DFT results

- CaPd$_{2}$Al (No. 194): DFT-r2SCAN plasma frequency 6.20 eV, rms Fermi velocity 8.64 ×10⁵ m/s, resistivity times mean free path 11.4 ×10⁻¹⁶ Ω m², lowest plasma frequency 5.25 eV, highest plasma frequency 6.63 eV, resistivity times mean free path along best axis 10.2 ×10⁻¹⁶ Ω m²